First-principles data

Calculations on a neutral vacant Ir site in Mg₂IrSi₂ in No. 127 (40-atom supercell, referenced to the pure elements) with OFR2 (remark: doubtful: it includes the strain energy of another functional's geometry) yield an energy of formation of 3.95 eV.